Computed values

Experiment gives InSe (phase not stated) a formation enthalpy of -28 kcal/mol (298 K). Calculations on InSe [P6_3/mmc, #194] (started as wurtzite) with RPA@r²SCAN yield a formation energy of -0.35 eV per atom.